Simulation summary

| formula | case | functional | remark | result |
|---|---|---|---|---|
| Si(100)(2×1)-F, one F atop each dimer atom | etch step (*Si)2(*SiF)Si• + COF2(g) → (*Si)2(*SiF)SiF + COF(g) (the dangling bond taking F from COF2), 1.18 nm² cell | transition-state theory on rev-vdW-DF2//r²SCAN+rVV10 | r2SCAN+rVV10 missed its lab check on barriers; its electronic state is in doubt; semilocal DFT tends to lower or remove radicals' barriers | log10(rate/s⁻¹) per free site, from the gas at 1 Torr and 25 °C -9.6; log10(rate/s⁻¹) per free site, from the gas at 1 Torr and 250 °C -4.4; log10(rate/s⁻¹) per free site, from the gas at 1 Torr and 600 °C -1.4; lg(k/s⁻¹) at 25 °C, reactant already adsorbed -3.8; lg(k/s⁻¹) at 250 °C, reactant already adsorbed 3.3; lg(k/s⁻¹) at 600 °C, reactant already adsorbed 7.2 |
| α-cristobalite SiO₂ cut along the (101) plane and hydroxylated to 4.9 Q³ Si–OH groups per nm² | etch step (*O)2SiF2 + CHF3(g) → (*O)SiF3 + *OCHF2 (CHF3 breaking the Si-O back bond; once the site has reacted with 1 HF), 1.63 nm² cell | transition-state theory on rev-vdW-DF2//r²SCAN+rVV10 | r2SCAN+rVV10 missed its lab check on barriers | log10(r/s⁻¹) for barrier crossing per vacant site from the gas at 1 Torr and 25 °C -33.0; log10(r/s⁻¹) for barrier crossing per vacant site from the gas at 1 Torr and 250 °C -18.2; log10(r/s⁻¹) for barrier crossing per vacant site from the gas at 1 Torr and 600 °C -10.2; log10 of the rate constant in s⁻¹ for passage from the adsorbed state through the TS at 25 °C -25.6; log10 of the rate constant in s⁻¹ for passage from the adsorbed state through the TS at 250 °C -9.7 |
| (100) surface of Si₀.₅Ge₀.₅ whose dimers each carry OH on silicon and H on germanium, on alternate sides of the row | etch step (*Ge)(*GeH)(*Si)Si(OH) + HBr(g) → (*Ge)(*GeH)(*Si)SiBr + H2O(g) (HBr replacing OH), at the Si that starts bonded to O at 1.66, Si at 2.36, Ge at 2.40 and Ge at 2.47 Å, whose 1.66 Å bond breaks, 1.22 nm² cell | transition-state theory on HSE06-D3(BJ)//r²SCAN+rVV10 with a CCSD(T) cluster correction | r2SCAN+rVV10 missed its lab check on barriers; one random arrangement of the alloy | log10(r/s⁻¹) for barrier crossing per vacant site from the gas at 1 Torr and 25 °C -6.4; log10(r/s⁻¹) for barrier crossing per vacant site from the gas at 1 Torr and 250 °C -2.8; log10(r/s⁻¹) for barrier crossing per vacant site from the gas at 1 Torr and 600 °C -0.8; log10 of the rate constant in s⁻¹ for passage from the adsorbed state through the TS at 25 °C -2.4; log10 of the rate constant in s⁻¹ for passage from the adsorbed state through the TS at 250 °C 3.9; log10 of the rate constant in s⁻¹ for passage from the adsorbed state through the TS at 600 °C 7.2 |